Calculated properties

Rb2LaAcSe4 (P2/m) by r²SCAN+rVV10 -> average electron effective mass 0.65 m_e
stibioclaudetite (SbAsO<sub>3</sub>) by r²SCAN+rVV10 -> average electron effective mass 1.00 m_e
RbTlPdCl<sub>4</sub> (#47) by r²SCAN+rVV10 -> average electron effective mass 1.10 m_e
Cs<sub>4</sub>La<sub>3</sub>CeS<sub>8</sub> (#166) by r²SCAN+rVV10 -> average electron effective mass 0.64 m_e
CaRuO<sub>4</sub> (#60) by DFT (r2SCAN) -> average electron effective mass 7.90 m_e
C<sub>18</sub>H<sub>22</sub>N<sub>4</sub>O<sub>6</sub> (#2) by r²SCAN+rVV10 -> average electron effective mass 2.80 m_e
Rb<sub>2</sub>PH (#62) by r²SCAN+rVV10 -> average electron effective mass 0.33 m_e
Nd<sub>3</sub>CoAlS<sub>7</sub> (#173) by DFT (r2SCAN) -> average electron effective mass 10.00 m_e